Simulation summary

Formula, Space group, Theory, Result
C1 Cl1 Ge1 O2, C2/m, DFT (r2SCAN), lowest ω_opt(Γ) (< 0 if imaginary) 43.73 cm^-1; mean high-frequency relative permittivity 3.124; polarization-averaged long-wavelength refractive index 1.767
Al2 As1 Ga1 In1 Sb3, Cm, DFT (r2SCAN), electron effective mass 0.13 m_0